Simulation summary

Formula; Space group; System; Method; Remark; Result
CO2 on an a-Al2O3 surface with an OH density of 7.2 nm⁻²; -; coverage 0.90 per nm², intact; rev-vdW-DF2//r2SCAN+rVV10; "not checked against measurements; one small patch, and a learned potential made the glass; the surface is metastable, as it has a lower form; at best metastable, as a reacted form is lower in r2SCAN+rVV10"; adsorption energy, defined as E(adsorbate/surface) − E(surface) − E(free adsorbate) -0.42 eV
zinc blende SiC; -; Cd at the C position; G₀W₀@r2SCAN + r2SCAN relaxation energies; "an unsure finite-size correction; not converged with the cell's size; not checked against measurements"; trap level Et − Ev (4+/3+) 0.56 eV
bare Ru(0001) surface; -; ordered monolayer of the carboxylic acid C5H10O2 (R-COOH → RCOO* + ½ H2, R = butyl), 5.29 molecules per nm², 1 per cell; rev-vdW-DF2; this kind of calculation missed its lab check; monolayer thickness (top atom of the uncoated surface to top atom of the molecules, excluding H) 7.4 angstrom
RuAl; Pm-3m, no. 221; freestanding 2.95-nm-thick (110)-oriented thin film, 14 atomic layers, with 7.9 N atoms/nm² adsorbed in an ordered layer on the top face, 300 K, current along [001]; DFT-r2SCAN; "not checked against measurements; magnetic here, unlike the bulk, perhaps spuriously; functionals differ widely on its moments"; "ballistic conductance per unit width 41.1 G₀/nm; area-specific ballistic conductance G_bal/A 1.08 ×10¹⁵ S/m²; bulk-normalized ballistic conductance per area 0.851; ratio of electrical conductivity to that of the bulk for a common constant relaxation time 0.658; percentage of ballistic conductance carried by majority-spin electrons 50 %; ballistic conductance ratio G/G_clean (same crystallographic direction) 0.914"